calcium titanium oxide (Ca2TiO4) (No. 227) | r²SCAN | net spin moment: 0.0 Bohr magnetons per atom
TmPt3Si2 (C2/m) | r²SCAN | mean atomic volume: 16 A^3/atom
Nb5Si3B (P63/mcm) | r²SCAN | mean atomic volume: 15 A^3/atom
Sc2PtSi (P21/m) | r²SCAN | formation energy per atom: -1.1 eV atom⁻¹
Si4TeSe3 (Pmn21) | r2SCAN+rVV10 | formation energy per atom: 0.2 eV atom⁻¹
YCr2Si2C (No. 123) | r²SCAN | density: 5.20 g/cc | energy relative to the most stable decomposition products: 21 meV/atom | cohesive energy: 5.13 eV atom⁻¹ | DOS at the Fermi level: 0.43 per eV per atom
Ca3Fe2TiO8 (P21) | r2SCAN+U | formation energy per atom: -2.8 eV atom⁻¹
barium lanthanum zinc oxide (BaLa2ZnO5) (No. 140) | r2SCAN+rVV10 | formation energy per atom: -3.1 eV atom⁻¹
bismuth scandium selenide (BiScSe3) (No. 62) | r2SCAN+rVV10 | net spin moment: 0.0 Bohr magnetons per atom
Na5GaGe2 (P21/m) | HSE06 | computed band-gap energy: 0.4 eV
bismuth selenide (Bi8Se9) (No. 166) | r2SCAN+rVV10 | shear modulus G: 20 GPa | Young's modulus E: 50 GPa
sodium nickel oxide (Na2Ni3O5) (No. 2) | r2SCAN+U+rVV10 | computed band-gap energy: 0.7 eV
TaCu (P4/nmm) | r2SCAN+rVV10 | mean E_vac for a set of vacancies: 1.37 eV
Y-Cu compound YCu2 (No. 74), (112) surface | r²SCAN | WF: 3.5 eV
Na3HfNbSi3O12 (No. 9) | r2SCAN+rVV10 | computed band-gap energy: 3.6 eV
Fe-Ni compound Fe13Ni3 (No. 38), (122) surface | r²SCAN | surface energy per unit area: 2.6 J/m^2
cadmium zinc telluride (Cd2ZnTe3) (No. 9), (22-1) surface | r2SCAN+rVV10 | surface energy per unit area: 0.5 J/m^2
ScZr3Co2 (Fd-3m) | r²SCAN | B0: 102 GPa
LaZrN2 (R-3m) | r2SCAN+rVV10 | density: 7.38 g/cc | energy relative to the most stable decomposition products: -26 meV/atom | cohesive energy: 6.79 eV atom⁻¹ | DOS at the Fermi level: 0.27 per eV per atom
Ca2ZnSi2O7 (P-421m) | HSE06 | computed smallest direct gap: 6.26 eV
indium zirconium nitride (InZr4N3) (No. 194), interstitial F (F_i) | r²SCAN | binding energy (BE) of one additional F atom: 2.59 eV | lattice volume expansion due to a single fluorine interstitial: 8.1 Å^3 | F-induced change in net cell magnetic moment (one atom added): 0.00 Bohr magnetons
Dy2Se3 (dysprosium(III) selenide) (No. 70), neutral Se monovacancy (V_Se) | r²SCAN (remark: 4f moments left out) | change in net magnetic moment per vacancy: 1.02 Bohr magnetons
IrAl3 (P63/mmc) | r²SCAN | formation energy per atom: -0.7 eV atom⁻¹
Mn-Os compound Mn3Os13 (No. 38) | r²SCAN | formation energy per atom: 0.1 eV atom⁻¹
H-type La2Si2O7 (P-1), interstitial C | r²SCAN | lattice volume expansion due to a single carbon interstitial: 11.6 Å^3 | C-induced change in net cell magnetic moment (one atom added): 0.00 Bohr magnetons
Ti2SnO6 (P-31m) | r²SCAN | mean atomic volume: 11 A^3/atom
Ca4RhZr3V8O32 (No. 121) | r²SCAN | mean atomic volume: 13 A^3/atom
Mg3Al9O15N (No. 6) | r²SCAN | mean atomic volume: 9 A^3/atom
nickel silicide (Ni4Si) (No. 87) | r²SCAN | majority-minus-minority spin polarisation of the current: 0.00 % | minimum plasma frequency over all directions: 4.14 eV | maximum plasma frequency over all directions: 4.65 eV | ρλ: 8.2 10⁻¹⁶ Ω m² | resistivity times electron mean free path along the axis where the product is smallest: 7.8 10⁻¹⁶ Ω m² | ρλ along the worst axis: 8.8 10⁻¹⁶ Ω m²
gadolinium palladium antimonide (Gd5Pd2Sb) (No. 140) | r²SCAN | maximum local magnetic moment: 7.37 Bohr magnetons | magnetisation μ0M: 2.17 T | magnitude of the spin polarisation of the Fermi-level density of states: 43 % | FM stabilisation energy against the most favourable competing order: 14 meV per magnetic atom
magnesium zinc tin oxide (MgZnSnO4) (No. 91) | HSE06 | computed smallest direct gap: 4.22 eV
Pa-Os compound PaOs (No. 221), neutral Os monovacancy (V_Os) | r²SCAN | change in net magnetic moment per vacancy: 0.00 Bohr magnetons